Simulation summary

r2SCAN predicts that La4CaSi3O13 (space group P6_3) has a C11 of 191 GPa, a C12 of 80.0 GPa, a C13 of 81.7 GPa, a C33 of 233 GPa and a C44 of 47.0 GPa. r2SCAN+rVV10 and r2SCAN gives La2CaTe4 (space group I-42d) a C11 of 99.1 GPa, a C12 of 23.0 GPa, a C13 of 25.6 GPa, a C33 of 91.0 GPa, a C44 of 20.7 GPa and a C66 of 22.3 GPa. r2SCAN+U and HSE06 predicts that TiCr2ZnO6 (space group R3) has a C15 of -4.5 GPa. r2SCAN+rVV10 and r2SCAN gives Zn3TeSe2 (space group Cc) a C46 of -10.1 GPa. r2SCAN gives stillwellite-type PrGeBO5 (space group P3_1) a C11 of 233 GPa, a C12 of 96.3 GPa, a C13 of 99.2 GPa, a C33 of 288 GPa, a C44 of 68.2 GPa and a C14 of -6.2 GPa. r2SCAN+rVV10 and r2SCAN predicts that TaCuAg2Te4 (space group P-42m) has a C11 of 49.3 GPa, a C12 of 13.5 GPa, a C13 of 16.0 GPa, a C33 of 53.0 GPa, a C44 of 14.2 GPa and a C66 of 9.0 GPa. r2SCAN gives AgGa5Se4S4 (space group P-42m) a C11 of 68.0 GPa, a C12 of 43.2 GPa, a C13 of 27.4 GPa, a C33 of 52.0 GPa, a C44 of 18.7 GPa and a C66 of 43.4 GPa. r2SCAN predicts that YSiF7 (space group P2_1) has a C46 of 3.9 GPa. r2SCAN+rVV10 and r2SCAN predicts that CH3LiO3 (space group Pna21) has a C11 of 50.0 GPa, a C12 of 13.1 GPa, a C13 of 34.4 GPa, a C22 of 25.1 GPa, a C23 of 12.6 GPa and a C33 of 52.8 GPa. r2SCAN+rVV10 and r2SCAN gives ordered Mg0.5Hg0.5Se (space group Cm) a C46 of 5.2 GPa. r2SCAN+rVV10 and r2SCAN predicts that TmCsSiS4 (space group P2_12_12_1) has a C44 of 12.0 GPa, a C55 of 6.6 GPa and a C66 of 17.9 GPa. r2SCAN+U and HSE06 predicts that vanadium(III) oxyfluoride (space group P2_1) has a C11 of 204 GPa, a C12 of 145 GPa, a C13 of 127 GPa, a C22 of 209 GPa, a C23 of 129 GPa and a C33 of 330 GPa. r2SCAN predicts that GaSm3O6 (space group Cmc2_1) has a C44 of 56.8 GPa, a C55 of 48.7 GPa and a C66 of 47.9 GPa. r2SCAN predicts that Pb3Zr2TiO9 (space group Cm) has a C46 of 12.9 GPa. r2SCAN gives MoBa2O3F4 (space group Cc) a C11 of 97.1 GPa, a C12 of 47.5 GPa, a C13 of 45.5 GPa, a C22 of 93.4 GPa, a C23 of 48.7 GPa and a C33 of 109 GPa. r2SCAN gives NbCu3Se2S2 (space group Cmm2) a C11 of 82.4 GPa, a C12 of 32.5 GPa, a C13 of 16.1 GPa, a C22 of 71.1 GPa, a C23 of 15.5 GPa and a C33 of 90.8 GPa. r2SCAN+rVV10 and r2SCAN predicts that Ga2Te2Se (space group Cc) has a C46 of 0.5 GPa. r2SCAN gives Na3Y3(BO3)4 (space group P63mc) a C11 of 178 GPa, a C12 of 59.3 GPa, a C13 of 43.4 GPa, a C33 of 105 GPa and a C44 of 29.8 GPa. r2SCAN+rVV10 and r2SCAN gives SnInAsSe (space group P3m1) a C11 of 86.8 GPa, a C12 of 23.3 GPa, a C13 of 17.5 GPa, a C33 of 27.3 GPa, a C44 of 14.3 GPa and a C14 of -8.7 GPa. r2SCAN gives Hf2(PO4)2(SO4) (space group Cc) a C11 of 181 GPa, a C12 of 93.0 GPa, a C13 of 69.9 GPa, a C22 of 186 GPa, a C23 of 71.0 GPa and a C33 of 64.9 GPa. r2SCAN+rVV10 and r2SCAN gives AlInS3 (space group Cmc2_1) a C44 of 4.7 GPa, a C55 of 31.2 GPa and a C66 of 14.8 GPa. r2SCAN gives Al3Li4Si3O12Cl (space group P-43n) a C11 of 92.8 GPa, a C12 of 41.6 GPa and a C44 of 46.1 GPa. r2SCAN+rVV10 and r2SCAN gives Sb2O6S (space group P2_12_12) a C11 of 70.4 GPa, a C12 of 17.4 GPa, a C13 of 10.7 GPa, a C22 of 74.9 GPa, a C23 of 18.4 GPa and a C33 of 36.4 GPa. r2SCAN predicts that SrAl2As2O7 (space group R32) has a C11 of 143 GPa, a C12 of 67.9 GPa, a C13 of 35.1 GPa, a C33 of 106 GPa, a C44 of 15.9 GPa and a C14 of 4.7 GPa.